Simulation summary

InGaAl2Sb4 (I-42m) / r²SCAN / volume 31 Å³/atom
Rb3BrI2 (P4/mmm), (110)-oriented surface, 6.0 Å thick / PBEsol / electron affinity 1.7 eV